{"compound": "triclinic Fe7Ti5O18", "space_group": "P1", "method": "r2SCAN+U+rVV10, for one domain at 0 K", "abs(d_33) [pC/N]": 1.7}